Simulation summary

According to r²SCAN+rVV10, trigonal Ni₂MoS₂Se₄ (space group P3m1, No. 156) has a reflectance at 589 nm of 37.32 %, a refractive index at 589 nm of 3.002, an extinction coefficient at 589 nm of 1.772, a refractive index at 193 nm of 1.629 and an extinction coefficient at 193 nm of 1.877.